| crystal | system | theory | shortest Ag-Ir distance [Å] | Bader charge of the Ag solute [e] | expansion normal to the boundary, relative to the clean one [Å] |
|---|---|---|---|---|---|
| Ag-doped Σ3 (112)[1-10] symmetric tilt grain boundary of fcc Ir | substitutional at Ir site, 2.76 solute atoms/nm² | r2SCAN | 2.70 | 0.23 | 0.05 |